Calculated properties

| formula | symmetry | case | method | result |
|---|---|---|---|---|
| CaCu2Ge | No. 194 | - | r²SCAN | field gradient Vzz (Ca) -1.74 ×10²¹ V/m²; field gradient's asymmetry (Ca) 0.00; quadrupole coupling size (Ca) 1.72 MHz; highest NQR line (Ca) 0.368 MHz; field gradient Vzz (Cu) 4.90 ×10²¹ V/m²; field gradient's asymmetry (Cu) 0.00 |
| C4H8GeO8 | No. 14 | - | r2SCAN+rVV10 | electron density of states mass 8.8 m_e; effective density of conduction states at 300 K 6.5e+20 per cm³; distance to the next conduction band 0.00 eV; hole mass 8.2 m_e; hole density of states mass 12 m_e; effective density of valence states at 300 K 1e+21 per cm³ |
| La4Ir2Pd | C2/m | - | r²SCAN | permittivity at 633 nm (ε1) -0.64; permittivity at 633 nm (ε2) 12 |
| C22H24N4NiO8 | No. 2 | - | r2SCAN+rVV10 | mean Bader charge (N) -1.33 e; mean Bader charge (H) 0.26 e; mean Bader charge (Ni) 1.35 e; mean Bader charge (C) 0.35 e; mean Bader charge (O) -1.26 e |
| Y3ScCSb2 | Immm | - | r²SCAN | volume 24 Å³ per atom |
| rutile OsO2 | - | 189Os Mössbauer parameters | r²SCAN | isomer shift against a source of ¹⁸⁹Ir (Os) 0.84 mm/s |
| Ba2GaSi | No. 11 | - | r²SCAN | volume 34 Å³ per atom |
| BaZn2Si2 | No. 139 | - | r²SCAN | absorption of a small sphere in water (400 to 700 nm) 10 μm²/μm³; absorption of a small sphere in water (700 to 1350 nm) 5.0 μm²/μm³ |